PBE0-D3(BJ)/SMD//B3LYP-D4 with no outer waters gives the solution-phase equilibrium C$_{5}$H$_{7}$NO$_{4}$²⁻ + [Co(H$_{2}$O)$_{6}$]²⁺ ⇌ [Co(C$_{5}$H$_{7}$NO$_{4}$)(H$_{2}$O)$_{3}$]⁰ + 3 H$_{2}$O (solvent: water) (ligand, in any protonation state: L-glutamate) (remark: the same calculation in ωB97M-V/SMD missed its lab check; the method's mean absolute error on like measurements is 10.0 log units) a log10 of the binding constant at 25 °C of 21.2.

HISS predicts that a silicon vacancy near the interface between SiO$_{2}$ and Si$_{0.75}$Ge$_{0.25}$(001) strained to the Si lattice (3.5 Å into the Si0.75Ge0.25 from interface 1, at a site bonded to 1 Ge + 3 Si) (remark: one site in one model; a nearby site is lower; a lower state of another sort isn't counted; includes a wider rearrangement of the stack; not converged with the cell's size; the same calculation in HSE06 missed its lab check) has an effective correlation energy U (charge 0) of 0.86 eV and an effective correlation energy U (charge -1) of 0.50 eV.

rev-vdW-DF2 gives the step 1,3-cyclohexadiene* → cyclo[CH$_{2}$CHCHCHCHCH]* + H* on Ru(0001) bearing a precoverage of 2.0 CH$_{2}$CHCHCH$_{2}$ per nm² (1.02 nm² cell, chd: 1,3-cyclohexadiene) (remark: this method missed its lab check on clean surfaces' barriers; the barrier may be too high, as the path starts above the reactants' lowest state) an activation barrier from the adsorbed reactant of 0.37 eV and an energy of the transition state less that on the clean surface, both relative to the gas of 0.85 eV.

PBEsol ΔSCF on r²SCAN+rVV10 geometries gives a C atom (bonded to 3 H and C; C-C 1.51 Å; one of 2 alike) of intact adsorbed Ir(acac)3 on bare Ir(111) slab (coverage 0.63 per nm²) (remark: its lab check passed, but had no case like this) a core-level C 1s binding energy (from the Fermi level, calibrated to one measured line) of 284.09 eV.

r²SCAN+rVV10//rev-vdW-DF2 gives SiH$_{2}$SiH$_{2}$ on Mo$_{3}$Si(110) with Si termination and an O precoverage of 5.9 per nm² (1.35 nm² cell) (remark: the same calculation in rev-vdW-DF2 missed its lab check on clean surfaces; an adsorbate has partly split) a formation energy (against SiH4(g) and H2(g)) of -1.69 eV and a change in adsorption energy from the clean surface (positive if weaker) of 0.32 eV.

r²SCAN with HSE06 band edges gives a Pt interstitial defect in Si$_{2}$CN$_{4}$ [Aea2] (in the growth that favours it most, with chemical potentials relative to the elements of 0 eV for Pt) (remark: a lower state may be missing; not checked against measurements) a formation energy with Fermi level at valence band top (charge +1) of 1.50 eV, a formation energy with Fermi level at valence band top (charge 0) of 3.15 eV, a formation energy with Fermi level at valence band top (charge -1) of 6.78 eV, a formation energy with Fermi level at valence band top (charge -2) of 10.38 eV and a formation energy with Fermi level in mid gap of 3.15 eV.

LAK ΔSCF on r²SCAN geometries gives an O atom (bonded to 1 Si at 1.59 Å and 1 Ti at 1.88 Å with an angle of 148°; 3.2 Å from the defect's centre; 2.1 Å into the amorphous SiO2 from the electrode's outer plane) at O on N's site (in the electrode's outer plane) in a stack of amorphous SiO$_{2}$ layer between (001)-oriented TiN electrodes with an additional 1.7 oxygen atoms per square nanometre (remark: atoms' shifts narrowly missed their lab check; one small model of the interface; the oxide's binding energies are probably too high) a core-level O 1s binding energy (from the Fermi level, calibrated to one measured line) of 531.03 eV.

HSE06 on r²SCAN geometries gives the V_C defect at the 30° Shockley partial with Si core in SiC [F$\bar{4}$3m] (Burgers vector 1/6⟨112⟩, line along ⟨110⟩, glide plane (111), core structure: glide set, with its core atoms paired along the line, one defect per 12.3 Å of line) (remark: not checked against measurements) a most stable charge state (at the core, Fermi level at mid-gap) of 1 e, a most stable charge state (in the bulk, Fermi level at mid-gap) of 2 e, a transition level above the bulk valence band (+2/+1, at the core) of 1.03 eV, a transition level above the bulk valence band (+1/0, at the core) of 1.18 eV, a transition level above the bulk valence band (+2/+1, in the bulk) of 1.75 eV and a transition level above the bulk valence band (+1/0, in the bulk) of 1.82 eV.

rev-vdW-DF2 predicts that AlH$_{3}$ adsorbed on Al-terminated D023-ZrAl$_{3}$(110) (remark: this method missed its lab check) has an adsorption energy (negative if bound) of -2.19 eV and a formation energy (against Al(s) and H2(g)) of -0.80 eV.

HSE06 at r²SCAN's lattice gives a missing O atom neighboring O-site F in hafnon (HfSiO$_{4}$) (charge +3, C1 symmetry, atom: the defect's F, with 2 Hf and 2 O as neighbours) a single-atom (Einstein) wavenumber (stiffest axis, with all other atoms held) of 442 cm-1.

r²SCAN+rVV10 gives the reaction P-O + HCl → P-Cl + H-O of one molecule with one P-O bond in BPSG (Si$_{28}$B$_{6}$P$_{4}$O$_{75}$ model, Si:B:P = 14:3:2) (at one 1.56 Å bond picked for a low transition state, with the attacked P bonded to 4 O, and the leaving O to 1 P and 1 Si at an angle of 134° to the bond) (remark: this method missed its lab check on reaction energies; the glass is a bond-switching model) a free energy of reaction (each gas at 1 bar, 25 °C) of 1.21 eV, a free energy of reaction (each gas at 1 bar, 400 °C) of 1.79 eV and a free energy of reaction (each gas at 1 bar, 900 °C) of 2.52 eV.

DFT (r2SCAN) gives Mg on Hf's site next to interstitial H in HfZrO4 [Pc] (net spin 1 μB at charge 0 and 0 μB at charge -1, in a metastable form at charge 0) (remark: one charge is never the lowest (negative U); the host itself traps this carrier about as well; this method missed its lab check) a transition level above valence band (0/-1) of 0.06 eV and a transition level below conduction band (0/-1) of 4.41 eV.

B2GP-PLYP-D3(BJ)//ωB97X-D3(BJ) gives the gas-phase dissociative electron attachment e⁻ + As(NEt2)2(OH) → As(NEt2)2⁻ + OH (remark: not checked against measurements) a thermochemical threshold energy at 0 K of 2.79 eV.

RPBE predicts that interfacial diffusion of C at the Cu(111)/TaN(0001) coincidence interface with Ta-terminated WC-type TaN (matched at 4:3 surface cells, rotated by 30°, TaN strained by -0.6% and -0.6%) (remark: the same calculation in r2SCAN missed its lab check; an idealized interface; some host atoms leave their sites in the lowest form) has a migration barrier of the interstitial C (along [-101]) of 0.36 eV and a migration barrier of the interstitial C (along [1-21]) of 0.36 eV.

r²SCAN ΔSCF on r²SCAN+rVV10 geometries gives a surface Al atom (bonded to 3 N, and to O of the adsorbate; 1.9 Å below the adsorbate-free surface's top heavy atom; one of 2 alike) beside intact adsorbed acetic acid on AlN(0001), with three F for every four top Al atoms (coverage 1.00 per nm²) (remark: its lab check passed, but had no case like this; the slab has an unscreened polarization field; the slab's own field lowers the top's lines by roughly 0.55 eV against the substrate's; its calibration, in a metal, may not carry over; a bond of the surface opens) a core-level Al 2p3/2 binding energy (from the vacuum level of the adsorbate-free surface, calibrated to one measured line) of 80.47 eV.

rev-vdW-DF2 gives C2 dissociation (C2* → 2 C*) on the Al termination of Ni$_{2}$Al$_{3}$(10$\bar{1}$1) (remark: not checked against measurements) a reaction energy (each species adsorbed separately) of -1.31 eV.

HSE06 on r²SCAN geometries gives an H atom (neighbours Zn at 1.74 Å (which has 4 O), In at 1.75 Å (4 O); nearest O at 2.24 and 2.38 Å) at interstitial H (charge -1; as H on metal; nearest metals Zn at 1.7 Å, In at 1.8 Å, In at 2.8 Å, In at 2.8 Å and Ga at 3.4 Å) in amorphous In-Ga-Zn oxide (In:Ga:Zn = 3:1:2) (remark: such values missed their lab check, which had only other elements; a learned potential made the glass; usually not the lowest form at this charge) a quadrupole coupling C_Q of ²H of 0.071 MHz and a field-gradient asymmetry η of 0.32.

harmonic transition-state theory on RPBE//rev-vdW-DF2 gives the reaction NiCl2* + Si* → NiCl* + SiCl* on Si-terminated NiSi2(111) precovered with 15.6 Si per nm² (1.15 nm² cell) (remark: an adsorbed state may be short-lived; it may split as it lands; the surface itself rearranges; a lower path, on which other bonds change too, may exist; the path may rise further; only an estimate, as no saddle converged) a log10 of the forward rate constant in s⁻¹ (200 °C, per site at unit coverages) of 6.9, a log10 of the forward rate constant in s⁻¹ (300 °C, per site at unit coverages) of 7.9 and a log10 of the forward rate constant in s⁻¹ (400 °C, per site at unit coverages) of 8.6.

DFT (r2SCAN) predicts that an O atom (bonded to 2 In, 1 Ga and 1 Zn; 3.23 Å from the defect) at interstitial H (charge -1; as a hydroxyl; nearest metals Ga at 2.2 Å, Ga at 2.7 Å, Ga at 2.7 Å, Ga at 2.8 Å and In at 3.0 Å) in amorphous oxide with a metal composition of In:Ga:Zn = 1:4:1 (remark: not checked against measurements; a learned potential made the glass; metals trap two of the electrons, and in HSE06 such forms are almost never as stable as charge +1; includes a lasting rearrangement of the glass; without the cell's charged background, about 0.2 eV higher per unit of positive charge; with the core hole its sign may differ) has an initial-state O 1s binding-energy shift (relative to its element's mean in the defect-free film) of -0.11 eV and an initial-state O 1s binding-energy shift (relative to the same atom without the defect) of 0.28 eV.

DFT (r2SCAN) gives Zn-site Cu neighboring Zn-site Al in wurtzite ZnO [P6$_{3}$mc] (in its lowest form at each charge) (remark: not checked against measurements) a lowest principal value of the elastic dipole (positive if it expands the crystal) (charge +1, Fermi level at the valence band top) of -3.2 eV, a middle principal value of the elastic dipole (positive if it expands the crystal) (charge +1, Fermi level at the valence band top) of -1.3 eV and a highest principal value of the elastic dipole (positive if it expands the crystal) (charge +1, Fermi level at the valence band top) of -0.6 eV.

rev-vdW-DF2 gives the band of the Si-O stretch of OH bonded to Si (mixed with the symmetric N-C stretch of CH3 bonded to N; one mode per cell) at the reacting site after the step O-H* + HfCp(NMe2)3 → O-Hf(NMe2)3* + CpH on α-cristobalite SiO$_{2}$(101) slab bearing 4.9 single silanols (≡Si-OH) per square nanometer of surface (1.6 nm² cell) (remark: such values missed their lab check in r2SCAN+rVV10; the product may have lower forms) a harmonic wavenumber of 950 cm-1.

r²SCAN+rVV10 predicts that the ligand transfer F* + TaCl5 → Cl* + TaFCl4, which hands Cl to a top Al atom (originally bonded to 3 O and 3 F) on α-Al$_{2}$O$_{3}$(0001) slab with a fluorinated surface holding 15.3 F per nm² (1.37 nm² cell) (remark: this method missed its lab check on barriers; a lower path may exist; a surface atom is also pulled from its site) has an activation barrier (from the adsorbed state) of 2.27 eV, a transition-state energy (relative to the separated reactants) of 1.92 eV and a reverse barrier (from an intermediate) of 0.29 eV.

binary-encounter-Bethe (BEB) theory on G0W0 levels//ωB97X-D3(BJ) gives gaseous Si5H12 (name: neopentasilane) (remark: not checked against measurements) an electron-impact ionization rate coefficient (Maxwellian electrons, kT = 2 eV) of 7.1e-16 m³/s, an electron-impact ionization rate coefficient (Maxwellian electrons, kT = 3 eV) of 6e-15 m³/s, an electron-impact ionization rate coefficient (Maxwellian electrons, kT = 5 eV) of 3.8e-14 m³/s and an electron-impact ionization rate coefficient (Maxwellian electrons, kT = 10 eV) of 1.9e-13 m³/s.

DFT (r2SCAN) gives W-site Ge in amorphous W$_{64}$B$_{20}$N$_{16}$ (mean over sites) (remark: not checked against measurements; a learned potential made the glass; only 2 sites gave a value; sites were chosen for an easy hop of the host's atom) a binding energy to a neighbouring W vacancy (positive if they attract) of 0.31 eV, a barrier to hop into a neighbouring W vacancy of 0.32 eV and an activation energy of the vacancy hop relative to W's own (barrier difference less binding) of -0.88 eV.

RPBE on r²SCAN+rVV10 geometries gives a shorted capacitor of wurtzite Al0.67Sc0.33N (0001) between Mo(110) electrodes (8 cation planes thick, ordered alloy with zigzag chains of the rarer cation, bcc Mo strained to fit the film, abrupt single-domain model, with Pt in place of the metal of the electrode's first plane at its top interface, at the bottom electrode) (remark: the same calculation in r2SCAN+rVV10 missed its lab check; an electrode reconstructed; includes any change in the interface's bonding) a change in the electron barrier on polarization switching (pointing away from the electrode minus toward it) of -0.27 eV.

DFT (r2SCAN) gives an O atom (bonded to 2 In and 1 Ga; 2.47 Å from the defect) at an O vacancy holding two H (charge 0; as two H on metals; the missing O was bonded to 3 In and 1 Zn; nearest metals In at 2.0 Å, Zn at 2.3 Å, In at 2.5 Å, In at 2.5 Å and Zn at 2.6 Å) in amorphous oxide with a metal composition of In:Ga:Zn = 2:1:3 (remark: such values missed their lab check; a learned potential made the glass) a quadrupole coupling C_Q of ¹⁷O of 4.63 MHz and a field-gradient asymmetry η of 0.43.

RPBE predicts that CoAl intermetallic [Pm$\bar{3}$m] (in shear on (123) along [-1-11], other stresses relaxed) has a true shear stress (at 21% shear strain) of 9.80 GPa, a true shear stress (at 24.5% shear strain) of 10.2 GPa, a true shear stress (at 28% shear strain) of 10.8 GPa, a true shear stress (at 31.5% shear strain) of 11.2 GPa, a true shear stress (at 35% shear strain) of 11.3 GPa and a true shear stress (at 38.5% shear strain) of 11.2 GPa.

binary-encounter-Bethe (BEB) theory on G0W0 levels//ωB97X-D3(BJ) predicts that gaseous InCl2(OMe) (name: dichloro(methoxo)indium) (remark: not checked against measurements) has an electron-impact ionization rate coefficient (Maxwellian electrons, kT = 2 eV) of 2.6e-16 m³/s, an electron-impact ionization rate coefficient (Maxwellian electrons, kT = 3 eV) of 2.5e-15 m³/s, an electron-impact ionization rate coefficient (Maxwellian electrons, kT = 5 eV) of 1.8e-14 m³/s and an electron-impact ionization rate coefficient (Maxwellian electrons, kT = 10 eV) of 1e-13 m³/s.

HSE06 on r²SCAN geometries gives an O atom (bonded to 3 In and 1 Ga at 1.85 to 2.38 Å) in amorphous oxide with a metal composition of In:Ga:Zn = 10:1:1 (defect-free, quenched sample 5) (remark: such values missed their lab check; a learned potential made the glass) a quadrupole coupling C_Q of ¹⁷O of -3.94 MHz.

optB88-vdW//rev-vdW-DF2 gives the surface reaction SiCl$_{3}$OH* → SiCl$_{3}$* + OH* on tetragonal MoSi$_{2}$(110) (Mo/Si termination) (remark: the same calculation in rev-vdW-DF2 missed its lab check) an activation barrier from the adsorbed reactant of 0.92 eV and an energy of the transition state relative to the gas-phase reactant of -0.84 eV.

HSE06 ΔSCF on r²SCAN+rVV10 geometries gives a surface O atom (bonded to H and 2 Zr, and to Co of the adsorbate; donating an H bond to O; 0.3 Å below the adsorbate-free surface's top heavy atom) beside reacted dicobalt hexacarbonyl tert-butylacetylene (rearranged) on surface-hydroxylated m-ZrO$_{2}$($\bar{1}$11) (4.5 OH_br/nm²) (coverage 0.75 per nm²) (remark: its lab check passed, but had no case like this; other products may be lower) a core-level O 1s binding energy (from the vacuum level of the adsorbate-free surface, calibrated to one measured line) of 536.34 eV and a core-level O 1s binding-energy shift (relative to the substrate's own line) of 1.71 eV.

DFT (r2SCAN) predicts that La-site Si neighboring O-site N in hexagonal La$_{2}$O$_{3}$ (charge 0, at a 4-fold site of O, C1 but nearly Cs symmetry, local vibrational mode: the 5th highest of 5) (remark: its lab check passed, but had no case like this; may lie within the host's longitudinal optical band) has a harmonic wavenumber of 559 cm-1.